Within r²SCAN molecular dynamics, one impact of a neutral 50 eV Ar atom on F-terminated Si(100)-(2×1) (one F per dimer atom) (impinging normally, impact parameters 1.28 Å (F, 1.5 Å above the top) and 1.26 Å (Si, at the top), slab 0 K) (remark: not checked against measurements; one trajectory, not a mean) is found to have a KE of reflected Ar of 3.10 eV, a scattered Ar energy normalized to its incident energy of 6.2 %, a final polar angle of the scattered Ar atom relative to the surface normal of 13 degrees and a scattering angle θ of reflected argon (from the direction of incidence) of 167 degrees.